{"compound": "4H-ZnS", "space_group": "P63mc", "system": "started as P63mc (form 2)", "method": "DFT-PBE", "remark": "doubtful: the k-mesh, or the interpolation on it, may be too coarse", "energy relative to the P63mc (form 1) phase [meV/atom]": 0.53}
{"compound": "6H-silicon carbide", "space_group": "P63mc, #186", "system": "initially P63mc, polymorph 2", "method": "PBE+D3", "remark": "doubtful: it includes the strain energy of another functional's geometry", "energy relative to the P63mc (form 1) phase [meV/atom]": -0.11}